Computed values

When a neutral Ti vacancy (site 3 of 3) in NbTi5O12 (space group C2/m) (36-atom cell) is calculated with r²SCAN, the density of states within about 0.4 eV of the Fermi level is 0.337 states/eV per atom.